r2SCAN+rVV10 run on a 4-atom Zn cluster on α-cristobalite SiO2(101) with 4.9 F per nm², lowest heaped or upright form finished: shortest Zn-Zn distance within the cluster = 2.59 Å, shortest distance to a surface F atom = 3.38 Å, net Bader charge on the cluster = 0.09 e, net Hirshfeld spin moment on the cluster = 0.0 μB, adhesion energy against the free cluster frozen in this shape (positive if bound) = 0.30 eV
r2SCAN+rVV10 run on Zn_4 on single-layer MoS₂, lowest-energy flat-lying configuration finished: shortest Zn-Zn distance within the cluster = 2.59 Å, shortest distance to a surface S atom = 2.85 Å, net Bader charge on the cluster = 0.55 e, net Hirshfeld spin moment on the cluster = 0.0 μB, adhesion energy against the free cluster frozen in this shape (positive if bound) = 1.30 eV
DFT (PBEsol) run on 4-atom Zn cluster on clean W₂N(001) in the tetragonal β-Mo₂N structure type, lowest-energy flat-lying configuration (remark: the surface is metastable, as it has a lower form) finished: shortest Zn-Zn distance within the cluster = 2.86 Å, shortest distance to a surface N atom = 2.11 Å, net Bader charge on the cluster = -0.22 e, net Hirshfeld spin moment on the cluster = 0.0 μB, adhesion energy against the free cluster frozen in this shape (positive if bound) = 7.52 eV
r2SCAN+rVV10 run on 2-atom zinc cluster on the (111) surface of silver, lowest in energy among the heaped or upright isomers finished: shortest Zn-Zn distance within the cluster = 2.54 Å, shortest distance to a surface Ag atom = 2.59 Å, net Bader charge on the cluster = 0.29 e, net Hirshfeld spin moment on the cluster = 0.0 μB, adhesion energy against the free cluster frozen in this shape (positive if bound) = 1.60 eV
r2SCAN+rVV10 run on 4-atom zinc cluster on the (111) surface of aluminum, lowest-energy flat-lying configuration finished: shortest Zn-Zn distance within the cluster = 2.55 Å, shortest distance to a surface Al atom = 2.61 Å, net Hirshfeld spin moment on the cluster = 0.0 μB, adhesion energy against the free cluster frozen in this shape (positive if bound) = 4.87 eV
r2SCAN+rVV10 run on 6-atom zinc nucleus on the clean GaN(101̄0) surface, lowest in energy among the heaped or upright isomers finished: shortest Zn-Zn distance within the cluster = 2.43 Å, shortest distance to a surface N atom = 1.95 Å, net Bader charge on the cluster = 1.29 e, net Hirshfeld spin moment on the cluster = 0.0 μB, adhesion energy against the free cluster frozen in this shape (positive if bound) = 7.16 eV
r2SCAN+rVV10 run on Zn_4 on single-layer MoTe₂, lowest-energy flat-lying configuration finished: shortest Zn-Zn distance within the cluster = 2.57 Å, shortest distance to a surface Te atom = 3.09 Å, net Bader charge on the cluster = 0.23 e, net Hirshfeld spin moment on the cluster = 0.0 μB, adhesion energy against the free cluster frozen in this shape (positive if bound) = 1.40 eV